At the r2SCAN+rVV10 level, the reaction As-Se + H2O → As-OH + H-Se of one molecule with one As-Se bond in As2Se3 in non-crystalline form (at one 2.4 Å bond picked for a low transition state and for a low product, with the attacked As bonded to 3 Se, and the leaving Se to 2 As at an angle of 86° to the bond, in the product) (remark: a learned potential made the glass; the molecule falls apart with next to no barrier) shows a Bader charge on the attacked As atom of 0.95 e, a Bader charge on the leaving Se atom of -0.12 e, a net atomic charge of the molecule's O from Bader analysis of -1.22 e and a net Bader charge on the transferring H of -0.04 e.